Q: What does DD-PBE0 on HSE06 geometries give for the point defect Si(N) in beta-trisilicon tetranitride (P63/m) (net charge 0, electron spin 1/2, host N site with 3 bonds to Si averaging 1.73 Å, symmetry close to C_3h) (remark: this charge is never the stable one)?
A: The total spin population on the N atoms is 0.33 electrons and the total spin population on the Si atoms is 0.67 electrons.